amorphous gallium zinc oxide with an atomic Ga:Zn ratio of 1:2, O atom (neighbours Ga at 1.95 Å (which has 4 O), Zn at 1.99 Å (4 O), Zn at 2.14 Å (4 O), Zn at 2.15 Å (3 O); 2.77 Å from the defect) at an O vacancy holding one H (charge -1; as H on metal; the missing O was bonded to 2 Ga and 2 Zn; nearest metals Ga at 1.8 Å, Zn at 2.6 Å, Zn at 2.8 Å, Zn at 3.3 Å and Zn at 3.4 Å) by r2SCAN ΔSCF (remark: not checked against measurements; a learned potential made the glass; metals trap two of the electrons, and in HSE06 such forms are almost never as stable as charge +1; includes a lasting rearrangement of the glass; without the cell's charged background, about 0.2 eV higher per unit of positive charge) → EB(O 1s) − ⟨EB(O 1s, defect-free film)⟩ -0.17 eV
gas-phase dissociation ZnMe(OSiMe3) → ZnMe + OSiMe3 by PBE0-D3(BJ)//ωB97X-D3(BJ) (remark: not checked against measurements) → dissociation energy at 0 K 4.42 eV
CuAl2 (I4/mcm), Na migration by the vacancy mechanism, on Al's site, paired with a vacancy of Al by optB86b-vdW on r2SCAN geometries (remark: not checked against measurements; an upper bound; activation energies built on it missed their lab check) → activation energy for migration within the (110) plane 1.36 eV, upper-bound activation energy for migration in three dimensions 1.59 eV, highest saddle-point energy for solute jumps, relative to the most stable solute–vacancy pair 0.95 eV
dissociative attachment process e + SiF(OH) → F + Si(OH)⁻ in the gas phase by PBE0-D3(BJ)//ωB97X-D3(BJ) (remark: not checked against measurements) → thermochemical threshold at 0 K 5.80 eV
an adatom of Ti on free-standing monolayer GeS (puckered) by r2SCAN+rVV10 (remark: the same atoms are lower as another defect; such values missed their lab check) → (-1/0) defect level above the top of the valence band 2.06 eV, (-1/0) defect level below the bottom of the conduction band -0.08 eV, (0/-1) charge transition level relative to the vacuum level -3.28 eV
gas-phase dissociation Mo(MeCp)(CO)2(NO) → Mo(MeCp)(CO)2 + NO by r2SCAN-D4//ωB97X-D3(BJ) (remark: not checked against measurements) → dissociation energy at 0 K 3.78 eV
gaseous MoEt4 by PBE0-D3(BJ) → energy of the broken-symmetry singlet relative to the triplet 42.9 kJ mol⁻¹
a-HfO2 (6.7 OH/nm²), As atom (bonded to 3 H, and to Hf of the surface) of intact adsorbed AsH3, adsorbate coverage of 0.84 per nm² by PBEsol ΔSCF on r2SCAN+rVV10 geometries (remark: not checked against measurements; one small patch, and a learned potential made the glass) → ΔBE(As 3d5/2) vs. gas-phase AsH3 (reference As bonded to 3 H) -1.29 eV